SmLiO₂ in P2₁/c, monoclinic was studied in r²SCAN, where its mean electron mass equals 1.50 m_e.
Within r²SCAN, IrLa₃Ca in P1̄, triclinic is found to have an elastic constant (C24) of -3.5 GPa, an elastic constant (C25) of -0.1 GPa, an elastic constant (C26) of 4.0 GPa, an elastic constant (C34) of 3.3 GPa, an elastic constant (C35) of 3.0 GPa and an elastic constant (C36) of -0.2 GPa.
Within r²SCAN, RuCrV in P3m1, trigonal is found to have a Curie temperature of 1110 K, a mean field temperature of 1770 K, a Curie Weiss temperature of -2070 K and a magnon bandwidth of 867 meV.
Within r²SCAN, Zn₁₂Cu₅Sc₂ in R3̄m, rhombohedral is found to have a nearest neighbours (Cu–Zn) of 2.48 Å, a nearest neighbours (Cu–Cu) of 2.55 Å and a nearest neighbours (Sc–Cu) of 2.92 Å.
Within r²SCAN+rVV10, O₂RhF₆ in P1̄, triclinic is found to have an electrons per atom (filled shells, Rh 4d) of 6.2, a band centre from the Fermi level (filled shells, Rh 4d) of -5.62 eV, an electrons per atom (filled shells, O 2p) of 3.5, a band centre from the Fermi level (filled shells, O 2p) of -5.73 eV, an electrons per atom (filled shells, F 2p) of 5.4 and a band centre from the Fermi level (filled shells, F 2p) of -3.41 eV.
CdPbAg₂Cl₆ in R3̄, rhombohedral was studied in HSE, where its theoretical least direct gap equals 4.23 eV, its theoretical band gap with spin-orbit coupling equals 3.73 eV and its theoretical least direct gap with spin-orbit coupling equals 3.91 eV.
BeGdCsTe₃ in Cmcm, orthorhombic was studied in r²SCAN+rVV10, where its energy above hull equals 29 meV/atom, its cohesive energy equals 3.97 eV/atom, its density equals 5.38 g/cm³ and its formation energy with spin-orbit coupling equals -1.216 eV/atom.
Within r²SCAN+rVV10, ZrAuTe₂ in Amm2, orthorhombic is found to have a wavelength (dip in reflectance) of 580 nm and a reflectance (dip in reflectance) of 38 %.
Within r²SCAN, AgPt₃Y₄ in R3̄m, rhombohedral is found to have an absorption of a small sphere in water (400 to 700 nm) of 29 μm²/μm³ and an absorption of a small sphere in water (700 to 1350 nm) of 7.8 μm²/μm³.
Within r²SCAN, HfZrSi in Fmmm is found to have a field gradient Vzz (Hf) of -5.71 ×10²¹ V/m², a field gradient's asymmetry (Hf) of 0.90, a quadrupole coupling size (Hf) of 466 MHz, a highest NQR line (Hf) of 91.0 MHz, a field gradient Vzz (Zr) of 4.18 ×10²¹ V/m² and a field gradient's asymmetry (Zr) of 0.18.
Within r²SCAN, Li₄P₄O₈N₄H₄·4H₂O in P1̄, triclinic is found to have an energy above hull of 64 meV/atom, a cohesive energy of 4.30 eV/atom and a density of 1.99 g/cm³.
Within r²SCAN+U, Co₃Na₅F₁₂ in P6̄2m, hexagonal is found to have a field gradient Vzz (Co) of -8.55 ×10²¹ V/m², a field gradient's asymmetry (Co) of 0.88, a quadrupole coupling size (Co) of 86.8 MHz and a highest NQR line (Co) of 17.1 MHz.
Y8IrGe3Te4 in R-3m was studied in r²SCAN+rVV10, where its reflectance (450 nm) equals 38 %, its reflectance (550 nm) equals 33 %, its reflectance (633 nm) equals 38 % and its reflectance (650 nm) equals 38 %.
SnHg₂S in P2₁/m, monoclinic was studied in HSE, where its theoretical band gap with spin-orbit coupling equals 0.00 eV.
Within r²SCAN, NiMnHf₄P₂ in Pm, monoclinic is found to have an electrons per atom (filled shells, P 3p) of 3.8 and a band centre from the Fermi level (filled shells, P 3p) of -4.58 eV.
Within r²SCAN, PdAu3In in Cmcm is found to have a mean interband ε2 from 800 to 2500 nm of 24.